Computed values

hexagonal CaHgSn in P6_3mc, #186, structure optimized with r2SCAN by r2SCAN + SOC -> mean Fermi velocity 4.60 ×10⁵ m/s
Si(100) (2×1) reconstructed surface with every dimer atom capped by one H, reaction EtOH → OEt* + H* (by O-H scission, opening one of the surface's Si-Si bonds; EtOH = ethanol), 1.18 nm² of surface per supercell by HSE06-D3(BJ)//r2SCAN+rVV10 (remark: not checked against measurements) -> reaction energy (from the separated reactants to the adsorbed products) -0.84 eV